First-principles data

| compound | symmetry | case | functional | IP [eV] | observed |
|---|---|---|---|---|---|
| 2H-tin(IV) sulfide | P-3m1 | ultrathin sheet, number of layers: 5 | r2SCAN+D3(BJ) | 6.89 | SnS2 (P-3m1): ionisation energy = 6.54 eV |
| MgCd3SSe3 | R3m | (11-20) slab, d_slab = 8.5 Å | DFT-PBEsol | 5.92 | - |
| Zn3SSe2 | P3m1 | (11-20) surface, 8.0 Å film | PBEsol+D3(BJ) | 5.98 | - |
| molybdenum tungsten sulfide (MoW2S6) | - | neutral Mo vacancy (V_Mo) in a sheet, 36-site supercell | DFT-PBE | 5.50 | - |
| magnesium zinc oxide (MgZn2O3) | Imm2 | (010) slab, d_slab = 9.7 Å | DFT-PBEsol | 6.20 | - |
| magnesium zinc oxide (Mg3ZnO4) | C2/m | (010) slab, d_slab = 7.6 Å | DFT-PBE | 4.65 | - |
| GdFeO3-type barium zirconium sulfide | - | (001) slab, d_slab = 6.9 Å | DFT-PBE | 5.88 | - |
| KCNS | Pbcm | (010) slab, d_slab = 9.9 Å | DFT-PBEsol | 5.97 | - |
| SnGe2O6 | C2/c | (001) slab, d_slab = 7.9 Å | HSE06@PBE | 8.54 | - |
| karrooite (magnesium dititanate) | - | (001) slab, d_slab = 15.2 Å | DFT-PBE | 6.11 | - |
| copper tantalum oxide (CuTaO3) | R-3c | (11-20) slab, d_slab = 5.2 Å | RPBE | 5.40 | - |
| potassium aluminum tetrafluoride | I-4m2 | (100) slab, d_slab = 7.3 Å | DFT (LDA) | 9.38 | - |